Calculated properties

| Compound | Theory | Remark | Result |
|---|---|---|---|
| Si diffusion along the Σ5 (310)[001] symmetric tilt grain boundary in fcc Cu | r²SCAN | this method missed its lab check | activation enthalpy of diffusion in the [001] direction, including any defect formation enthalpy 0.68 eV; activation enthalpy of diffusion in the [1-30] direction, including any defect formation enthalpy 1.23 eV; activation energy in the easiest direction minus the bulk value -1.14 eV; activation energy of the triple product sδD_gb minus that of bulk diffusion (easiest direction) -1.48 eV |
| Cu migration along the hcp Ru (11-24)[1-100] symmetric tilt GB | r²SCAN | this method missed its lab check | activation enthalpy of diffusion in the [1-100] direction, including any defect formation enthalpy 2.71 eV; activation enthalpy of diffusion in the [22-4-3] direction, including any defect formation enthalpy 2.42 eV; activation energy in the easiest direction minus the bulk value -2.33 eV; activation energy of the triple product sδD_gb minus that of bulk diffusion (easiest direction) -2.92 eV |